Calculated properties

compound & system & functional & remark & result \\
\hline
a free-standing (010) film of 6 cation layers cut from polar orthorhombic (Pca21) HfO2 & polar axis c, 2×1 cell, bare, doped with 2 N for O and 1 O vacancy per 53 Å² cell, dopants in the outermost cation layer at the face with the higher vacuum level before doping & r²SCAN+rVV10 & not checked against measurements; the k-mesh can miss a band edge & ionisation energy at the face with the higher vacuum level before doping 7.68 eV; ionisation potential at the surface with the lower vacuum level before doping 7.98 eV; electron affinity at the face with the higher pre-doping vacuum level 3.68 eV; χ at the face whose vacuum level was lower before doping 3.98 eV; calculated bandgap (counting any surface states) 4.01 eV \\
slab model of the monoclinic ZrO$_{2}$ ($\bar{1}$11) surface (P21/c, free-standing, 6 cation layers) & Nd-doped at the slab center, 2 Nd on Zr sites and 1 oxygen vacancy per 44 Å², unpassivated & r²SCAN+rVV10 & not checked against measurements; the k-mesh can miss a band edge; 4f levels left out & ionization energy of the surface with the higher vacuum level 6.82 eV; IP (surface with the lower vacuum level) 6.54 eV; electron affinity E$_{ea}$ of the termination with the higher vacuum energy 3.22 eV; electron affinity χ at the face with the lower vacuum level 2.93 eV; calculated bandgap (counting any surface states) 3.61 eV \\
freestanding (110)-oriented rutile TiO$_{2}$ (P42/mnm) film 6 cation layers thick & 2×1 cell, bare, 2 Sc and 1 V_O per 38 Å² cell with Sc substituted for Ti, dopants in the middle layers & one-shot HSE06 on r²SCAN+rVV10 orbitals and geometries & not checked against measurements; the k-mesh can miss a band edge & ionization energy of the surface with the higher vacuum level 8.25 eV; IP (surface with the lower vacuum level) 8.14 eV \\
freestanding (110)-oriented rutile SnO$_{2}$ (P42/mnm) film 4 cation layers thick & 2×1 cell, 1 × (O → 2 F) on each face, 43 Å² cell & r²SCAN+rVV10 & not checked against measurements; the k-mesh can miss a band edge & ionisation energy I (mean of top and bottom faces) 8.69 eV; electron affinity χ (two-surface average) 7.05 eV; calculated bandgap (counting any surface states) 1.64 eV \\
free-standing (111) slab of polar orthorhombic (Pca21) Hf$_{0.5}$Zr$_{0.5}$O$_{2}$ with 6 cation layers & c polar axis, Hf and Zr ordered in alternate planes, 1×2 lateral cell, 2 pairs of OH⁻ (positive face) and H⁺ (negative face), 2 La at Hf sites plus 1 O vacancy per 91 Å² cell, dopants in the surface cation layer of the negative face & one-shot HSE06 on r²SCAN+rVV10 orbitals and geometries & not checked against measurements; includes a lasting rearrangement of the host; sensitive to the arrangement of H; the k-mesh can miss a band edge & IP of the P+ surface 7.35 eV; ionization energy of the negative polar surface 6.15 eV; depth of the conduction band minimum below the vacuum level of the positive polar face 2.10 eV; electron affinity of the negative polar surface 0.91 eV; calculated bandgap (counting any surface states) 5.25 eV \\
freestanding Hf$_{0.5}$Zr$_{0.5}$O$_{2}$ membrane with (111) faces and 5 cation layers, derived from the centrosymmetric Pbcn polymorph & indices based on a 4.9 × 5.7 × 5.2 Å unit cell, alternating Hf/Zr layers, 2 substitution(s) of 2 F for one O per 48 Å² on each side & r²SCAN+rVV10 & the same calculation in HSE06 missed its lab check; the k-mesh can miss a band edge & ionisation energy I from bulk E$_{v}$ at the face with higher E$_{vac}$ 9.16 eV; ionization energy (IE) from the bulk VBM to the lower of the two faces' vacuum levels 9.09 eV \\
T-phase (P42/nmc) ZrO$_{2}$ (100) film with 8 layers of metal ions and vacuum on both sides & indices w.r.t. 3.6×3.6×5.2 Å cell, 2×1 in-plane repeat, clean & r²SCAN+rVV10 & the same calculation in HSE06 missed its lab check; it may have no barrier to the lower form; only metastable; the k-mesh can miss a band edge & ionisation energy I from bulk E$_{v}$ at the face with higher E$_{vac}$ 8.35 eV; ionization energy (IE) from the bulk VBM to the lower of the two faces' vacuum levels 7.01 eV \\
(0001) slab in vacuum with 7 cation layers cleaved from bulk wurtzite ZnO (space group P6_3mc) & 2×2 slab, positive and negative faces covered with OH⁻ and H⁺, respectively, at 2 per 36 Å² each & one-shot HSE06 on r²SCAN+rVV10 orbitals and geometries & not checked against measurements; sensitive to the arrangement of H; the k-mesh can miss a band edge & IP of the P+ surface 5.31 eV; ionization energy of the negative polar surface 5.73 eV; depth of the conduction band minimum below the vacuum level of the positive polar face 2.72 eV; electron affinity of the negative polar surface 3.14 eV; calculated bandgap (counting any surface states) 2.58 eV \\
T-phase (P42/nmc) ZrO$_{2}$ (101) film with 6 layers of metal ions and vacuum on both sides & indexed on a 3.6 × 3.6 × 5.2 Å cell, with 2 H2O taken up on each face, doped with 2 Y for Zr and 1 O vacancy per 45 Å² cell, dopants in the outermost cation layer & r²SCAN+rVV10 & not checked against measurements; sensitive to the arrangement of H; the k-mesh can miss a band edge & IE (dopant-side face) 5.68 eV; ionisation energy of the far face 6.88 eV; dopant-side electron affinity 1.09 eV; depth of the conduction band minimum below the vacuum level of the far face 2.29 eV; calculated bandgap (counting any surface states) 4.59 eV \\
(0001) slab in vacuum with 7 cation layers cleaved from bulk wurtzite GaN (space group P6_3mc) & 2×2 cell of 35 Å², terminated by 3 OH⁻ (positive face) and 3 H⁺ (negative face), with 1 Ga replaced by In in the middle layers & r²SCAN+rVV10 & not checked against measurements; sensitive to the arrangement of H; the k-mesh can miss a band edge & IP of the P+ surface 5.07 eV; ionization energy of the negative polar surface 4.23 eV; depth of the conduction band minimum below the vacuum level of the positive polar face 2.95 eV; electron affinity of the negative polar surface 2.10 eV; calculated bandgap (counting any surface states) 2.12 eV \\
slab model of the monoclinic HfO$_{2}$ ($\bar{1}$11) surface (P21/c, free-standing, 6 cation layers) & 2 H$_{2}$O adsorbed per face, 2 Al for Hf and 1 O vacancy per 44 Å² cell, dopants in the middle layers & r²SCAN+rVV10 & not checked against measurements; sensitive to the arrangement of H; the k-mesh can miss a band edge & ionization energy of the surface with the higher vacuum level 6.45 eV; IP (surface with the lower vacuum level) 6.42 eV; electron affinity E$_{ea}$ of the termination with the higher vacuum energy 1.96 eV; electron affinity χ at the face with the lower vacuum level 1.92 eV; calculated bandgap (counting any surface states) 4.50 eV \\
slab model of the monoclinic HfO$_{2}$ (001) surface (P21/c, free-standing, 6 cation layers) & 2×1 cell, bare, 1 Mg and 1 V_O per 53 Å² cell with Mg substituted for Hf, dopants in the middle layers & one-shot HSE06 on r²SCAN+rVV10 orbitals and geometries & not checked against measurements; the k-mesh can miss a band edge & ionization energy of the surface with the higher vacuum level 8.18 eV; IP (surface with the lower vacuum level) 7.56 eV; electron affinity E$_{ea}$ of the termination with the higher vacuum energy 3.42 eV; electron affinity χ at the face with the lower vacuum level 2.80 eV; calculated bandgap (counting any surface states) 4.76 eV \\
(100) slab in vacuum with 2 cation layers cleaved from bulk α-PbO$_{2}$-type GeO$_{2}$ (space group Pbcn) & Miller indices referred to a 4.3 × 5.3 × 4.8 Å cell, clean surface & HSE06 on r²SCAN+rVV10 geometries & not checked against measurements; the film left that phase as it relaxed, and what it became depends on the search; the k-mesh can miss a band edge & ionisation energy I (mean of top and bottom faces) 9.36 eV; electron affinity χ (two-surface average) 5.41 eV; calculated bandgap (counting any surface states) 3.95 eV \\
free-standing (111) slab of polar orthorhombic (Pca21) ZrO$_{2}$ with 6 cation layers & P ∥ c, 1 OH⁻ (positive face) and 1 H⁺ (negative face) per 46 Å² cell, with 2 La in place of Zr and 1 missing O, dopants in the −P face's outermost cation layer & r²SCAN+rVV10 & not checked against measurements; includes a lasting rearrangement of the host; sensitive to the arrangement of H; the k-mesh can miss a band edge & IP of the P+ surface 6.53 eV; ionization energy of the negative polar surface 5.50 eV; depth of the conduction band minimum below the vacuum level of the positive polar face 2.52 eV; electron affinity of the negative polar surface 1.49 eV; calculated bandgap (counting any surface states) 4.01 eV \\
free-standing (0001) film of 4 cation layers cut from hexagonal (P-3m1) La$_{2}$O$_{3}$ & p(2×2), 2 peroxide-forming O adatoms on each face per 53 Å² cell, hkl on a = 3.9, b = 3.9, c = 6.1 Å & r²SCAN+rVV10 & the same calculation in HSE06 missed its lab check; the k-mesh can miss a band edge & ionization energy from the bulk VBM averaged over both surfaces 5.51 eV \\
free-standing (0001) film of 6 cation layers cut from hexagonal (P-3m1) La$_{2}$O$_{3}$ & 2×2 surface cell of 53 Å² with 1 Al on La sites in the outermost cation layer, unterminated, Miller indices referred to a 3.9 × 3.9 × 6.1 Å cell & r²SCAN+rVV10 & not checked against measurements; includes a lasting rearrangement of the host; the k-mesh can miss a band edge & IE (dopant-side face) 4.36 eV; ionisation energy of the far face 5.73 eV; dopant-side electron affinity 2.02 eV; depth of the conduction band minimum below the vacuum level of the far face 3.39 eV; calculated bandgap (counting any surface states) 2.34 eV \\
T-phase (P42/nmc) ZrO$_{2}$ (101) film with 6 layers of metal ions and vacuum on both sides & indexing cell: 3.6 × 3.6 × 5.2 Å, surfaces: bare, defects per 45 Å² cell: 2 Lu_Zr and 1 V_O, dopant position: outermost cation layer & one-shot HSE06 on r²SCAN+rVV10 orbitals and geometries & not checked against measurements; the k-mesh can miss a band edge; 4f levels left out & IE (dopant-side face) 7.39 eV; ionisation energy of the far face 7.69 eV; dopant-side electron affinity 2.08 eV; depth of the conduction band minimum below the vacuum level of the far face 2.38 eV; calculated bandgap (counting any surface states) 5.31 eV \\
6-cation-layer unsupported (101) slab of anatase TiO$_{2}$ (space group I41/amd) & 2×1 lateral cell (39 Å²), no adsorbates, 1 substitutional Ba at Ti sites and 1 V_O, dopants in the subsurface cation layer & r²SCAN+rVV10 & not checked against measurements; the k-mesh can miss a band edge & IE (dopant-side face) 7.97 eV; ionisation energy of the far face 7.69 eV; dopant-side electron affinity 5.29 eV; depth of the conduction band minimum below the vacuum level of the far face 5.01 eV; calculated bandgap (counting any surface states) 2.68 eV \\
6-cation-layer unsupported (101) slab of anatase TiO$_{2}$ (space group I41/amd) & 2×1 lateral cell (39 Å²), no adsorbates, 2 substitutional Al at Ti sites and 1 V_O, dopants in the subsurface cation layer & r²SCAN+rVV10 & not checked against measurements; the k-mesh can miss a band edge & IE (dopant-side face) 7.79 eV; ionisation energy of the far face 7.66 eV; dopant-side electron affinity 5.12 eV; depth of the conduction band minimum below the vacuum level of the far face 5.00 eV; calculated bandgap (counting any surface states) 2.66 eV \\
slab model of the monoclinic ZrO$_{2}$ (001) surface (P21/c, free-standing, 6 cation layers) & p(2×1), clean surfaces, 1 Ge on Zr sites per 54 Å², dopants one cation layer below the surface & r²SCAN+rVV10 & not checked against measurements; the k-mesh can miss a band edge & IE (dopant-side face) 8.08 eV; ionisation energy of the far face 7.94 eV; dopant-side electron affinity 3.99 eV; depth of the conduction band minimum below the vacuum level of the far face 3.85 eV; calculated bandgap (counting any surface states) 4.09 eV \\
a free-standing (110) film of 6 cation layers cut from rutile (P42/mnm) TiO2 & 2×1 cell, bare, doped with 2 Sm for Ti and 1 O vacancy per 38 Å² cell, dopants in the second cation layer & one-shot HSE06 on r²SCAN+rVV10 orbitals and geometries & not checked against measurements; the k-mesh can miss a band edge; 4f levels left out & IE (dopant-side face) 8.67 eV; ionisation energy of the far face 8.39 eV \\
a free-standing (111) film of 6 cation layers cut from polar orthorhombic (Pca21) ZrO2 & polar axis c, with 1 × (OH⁻ added on the positive face and H⁺ added on the negative face), doped with 1 Si for Zr per 46 Å² cell, dopants in the outermost cation layer at the polarization's negative face & r²SCAN+rVV10 & not checked against measurements; includes a lasting rearrangement of the host; sensitive to the arrangement of H; the k-mesh can miss a band edge & IP of the P+ surface 6.52 eV; ionization energy of the negative polar surface 6.87 eV; depth of the conduction band minimum below the vacuum level of the positive polar face 2.72 eV; electron affinity of the negative polar surface 3.07 eV; calculated bandgap (counting any surface states) 3.80 eV \\
T-phase (P42/nmc) Hf$_{0.5}$Zr$_{0.5}$O$_{2}$ (101) film with 6 layers of metal ions and vacuum on both sides & indexed on a 3.6 × 3.6 × 5.2 Å cell, Hf and Zr in alternate planes, with 2 H2O taken up on each face, doped with 1 Ti for Hf per 45 Å² cell, dopants in the second cation layer at the face with the higher vacuum level before doping & one-shot HSE06 on r²SCAN+rVV10 orbitals and geometries & not checked against measurements; sensitive to the arrangement of H; the k-mesh can miss a band edge & ionisation energy at the face with the higher vacuum level before doping 7.82 eV; ionisation potential at the surface with the lower vacuum level before doping 7.55 eV; electron affinity at the face with the higher pre-doping vacuum level 2.34 eV; χ at the face whose vacuum level was lower before doping 2.07 eV; calculated bandgap (counting any surface states) 5.47 eV \\
a free-standing (111) film of 6 cation layers cut from monoclinic (P21/c) HfO2 & bare, doped with 1 Si for Hf per 49 Å² cell, dopants in the second cation layer & one-shot HSE06 on r²SCAN+rVV10 orbitals and geometries & not checked against measurements; the k-mesh can miss a band edge & IE (dopant-side face) 7.68 eV; ionisation energy of the far face 7.71 eV; dopant-side electron affinity 2.08 eV; depth of the conduction band minimum below the vacuum level of the far face 2.10 eV; calculated bandgap (counting any surface states) 5.61 eV \\
6-cation-layer unsupported (101) slab of anatase TiO$_{2}$ (space group I41/amd) & bare 2×1 supercell of 39 Å² with 1 Y substituting for Ti and 1 interstitial H, dopants in cation layer 2 from the surface & one-shot HSE06 on r²SCAN+rVV10 orbitals and geometries & not checked against measurements; the k-mesh can miss a band edge & IE (dopant-side face) 8.15 eV; ionisation energy of the far face 8.38 eV \\
slab model of the monoclinic ZrO$_{2}$ (111) surface (P21/c, free-standing, 6 cation layers) & Gd-doped at the slab center, 2 Gd on Zr sites and 1 oxygen vacancy per 49 Å², unpassivated & r²SCAN+rVV10 & not checked against measurements; the k-mesh can miss a band edge; 4f levels left out & ionization energy of the surface with the higher vacuum level 7.11 eV; IP (surface with the lower vacuum level) 6.86 eV; electron affinity E$_{ea}$ of the termination with the higher vacuum energy 3.12 eV; electron affinity χ at the face with the lower vacuum level 2.87 eV; calculated bandgap (counting any surface states) 3.99 eV \\
c-CeO$_{2}$(111) (fluorite, Fm-3m, free-standing slab, 5 cation layers) & 3 NH$_{3}$ adsorbed on each surface per 51 Å² cell & one-shot HSE06 on r²SCAN+rVV10 orbitals and geometries & this method missed its lab check; some molecules are loosely bound and turn easily; sensitive to the arrangement of H; the k-mesh can miss a band edge & ionization energy from the bulk VBM averaged over both surfaces 5.78 eV \\